{"formula": "Li2SO4", "sg": "No. 63", "case": "neutral vacant O site (3-fold site), 42-atom cell", "xc": "HSE06 hybrid DFT", "remark": "doubtful: a label or description may not fit the structure that was computed", "mean outward shift of the defect site's first shell of neighbours [Å]": -0.091}
{"formula": "Hg3Cs2Se4", "sg": "No. 12", "case": "Hg-site Au (next to 4 Se), 1 in 12", "observed": "undoped Hg3Cs2Se4 (Ibam): band gap = 2.6 eV", "xc": "HSE06 hybrid DFT", "calculated widest gap near the Fermi level [eV]": 1.168, "calculated gap between filled and empty levels [eV]": 0.753, "net spin moment of the cell [μB]": 1, "largest spin moment on one atom [μB]": 0.226}
{"formula": "W2VReS8", "sg": "Pmm2", "case": "P substituting for S (site 4 of 4), 1 in 16", "xc": "HSE06+D3(BJ)", "calculated widest gap near the Fermi level [eV]": 0.527, "calculated gap between filled and empty levels [eV]": 0.000}
{"formula": "Ga2InP2Sb(010) slab", "sg": "No. 8", "case": "6.2 Å film", "xc": "PBEsol+D3", "electron affinity [eV]": 4.76}
{"formula": "MnFe6Ga", "sg": "P-6m2", "case": "Au substituting for Fe (site 2 of 2), 1 in 18", "xc": "DFT (PBEsol)", "remark": "doubtful", "substitution energy [eV]": 1.07}
{"formula": "AlB2As2Sb", "sg": "No. 156", "xc": "PET-OMAD-S (machine-learned potential)", "volume [Å³ per atom]": 18.1}
{"formula": "SnGe4SSe4(11-20) slab", "sg": "No. 160", "case": "5.9 Å film", "xc": "DFT (PBEsol)", "ionization potential [eV]": 4.72}
{"formula": "CrCs2F6", "sg": "No. 225", "xc": "DFT (PBEsol)", "net magnetic moment [μB per atom]": 0.22}
{"formula": "Al4ZnAs4Se", "sg": "No. 160", "xc": "r2SCAN meta-GGA", "mean electron effective mass [electron masses]": 0.34}
{"formula": "Ga6ZrHf", "sg": "No. 123", "case": "neutral vacant Ga site (next to 8 Ga, 2 Hf and 2 Zr), 32-atom cell", "xc": "HSE12s", "density of states within about 0.4 eV of the Fermi level [states/eV per atom]": 0.321}
{"formula": "Sr2NiMoO6", "sg": "Fm-3m", "xc": "DFT (PBEsol)", "bulk modulus [GPa]": 159}
{"formula": "Ta3Zr3SiGe2", "sg": "No. 174", "xc": "PET-OMAD-S (machine-learned potential)", "formation energy [eV per atom]": -0.63}